First-principles data

| Compound | Method | Result |
|---|---|---|
| monoclinic HfZrO<sub>4</sub> (001) [ferroelectric hafnia (100)]/orthorhombic Ca<sub>2</sub>Si (001) interface | r²SCAN+rVV10 with HSE06 band edges | valence band offset (HfZrO<sub>4</sub> relative to Ca<sub>2</sub>Si) -4.80 eV; conduction band offset (HfZrO<sub>4</sub> relative to Ca<sub>2</sub>Si) 0.24 eV |
| interface between Pb (001) and LaPO<sub>4</sub> (010) | r²SCAN+rVV10 with HSE06 band edges | electron Schottky barrier 3.29 eV |
| ZrIr<sub>3</sub> contact to AlGaSb<sub>2</sub> (001) | r²SCAN | γ<sub>int</sub> 0.72 J/m2 |
| MoSeS/WSeS vdW heterojunction | r²SCAN+rVV10 with HSE06 band edges | conduction band offset (MoSeS relative to WSeS) -0.332 eV |